First-principles data

Within RPBE ΔSCF on r2SCAN+rVV10 geometries, a surface Ta atom (bonded to 10 Ta, and to O and C of the adsorbate; 0.1 Å above the adsorbate-free surface's top heavy atom; one of 5 alike) beside the adsorbed product of the step W(CO)5* → W(CO)4* + CO* (earlier: W(CO)6 dissociates at its bond to CO) on clean Ta(110) (coverage 0.81 per nm²) (remark: its lab check passed, but had no case like this; the product may have lower forms) is found to have a BE(Ta 4f7/2) relative to the Fermi edge with single-line experimental calibration of 22.25 eV and a Ta 4f7/2 BE shift from the substrate signal of 0.68 eV.